Computed values

P-3m1 MgCl2(0001) on R-3m CsICl2(11-20), fit 3 was studied in r²SCAN+rVV10, where its W<sub>sep</sub> equals 0.172 J/m², its smallest cross-interface atomic separation equals 3.61 Å and its interface dipole equals -0.174 eV. rock-salt NaI(110)/rhombohedral RbYS<sub>2</sub>(10-14) was studied in r²SCAN+rVV10, where its W<sub>sep</sub> equals 0.285 J/m², its smallest cross-interface atomic separation equals 2.83 Å and its interface dipole equals 0.682 eV.